Computed values

crystal, symmetry, system, method, result
half-Heusler BiLuPt, "F-43m, #216", "Ni incorporated on the Pt sublattice (Ni_Pt), x_Ni = 25%", DFT (PBEsol), cell parameter a 6.522 Å; avg. dopant–NN distance (8 neighbors) 2.780 Å; atomic volume change ΔΩ/Ω_0 -2.688 %
barium zirconate, "P4/mmm, #123", biaxially strained by +1.5% in the (001) plane, DFT (PBE), cell parameter a 4.300 Å; cell parameter along the c axis 4.196 Å